Simulation summary

[r2SCAN] amorphous In-Ga-O with In:Ga = 3:1, O atom (neighbours In at 2.04 Å (which has 6 O), In at 2.09 Å (5 O), In at 2.13 Å (6 O); 3.0 Å from the defect) at an O vacancy (charge +1; the missing O was bonded to 1 In and 2 Ga; nearest metals Ga at 1.7 Å, Ga at 2.2 Å, In at 2.2 Å, In at 3.2 Å and Ga at 3.2 Å) (remark: not checked against measurements; a learned potential made the glass; this form is never the stable one in HSE06): isotropic hyperfine interaction constant of the ¹⁷O nucleus = -29.3 MHz, ¹⁷O hyperfine coupling Axx (smallest-magnitude principal value) = -20.0 MHz, principal value of A(¹⁷O) with the second-largest magnitude = -20.2 MHz, ¹⁷O HFC tensor principal value of greatest magnitude = -47.7 MHz
[LDA on r2SCAN+rVV10 geometries] MFM capacitor at V = 0 (film: Pca21 Hf0.5Zr0.5O2 (001), both electrodes: W (110)), 8 cation planes thick, ordered alloy, bcc W strained to fit the film, abrupt single-domain model, polarization counted from cubic fluorite, with 1/2 O added and 1/2 H added for each outermost cation at its top interface, polarized away from the top interface (remark: not checked against measurements): n-type Schottky barrier shift at the top interface with respect to the stoichiometric case = 0.04 eV